DFT results

| Formula | Symmetry | Case | Theory | Remark | Effective mass of electrons [m_0] |
|---|---|---|---|---|---|
| MoTe2 | No. 187 | atomically thin sheet, 1 ML | rVV10 | - | 0.59 |
| LaHCl2 | No. 63 | - | r²SCAN+D3(BJ) | - | 2.40 |
| Fe2Sb2SeS | P-1 | - | DFT (PBEsol) | - | 0.96 |
| ZrTeS4 | No. 10 | - | HISS+SOC | - | 0.29 |
| K2MgGeSe4 | No. 121 | - | DFT (PBEsol) | - | 0.50 |
| RbNa2Au3BiSb | No. 160 | - | SOGGA11 | doubtful: the gap is so narrow that the bands may be inverted | 0.19 |
| CsK2AsO4 | No. 121 | - | DFT (PBEsol) | - | 0.43 |
| IrBiP | P21/c | - | hybrid DFT (HSE06) | - | 0.29 |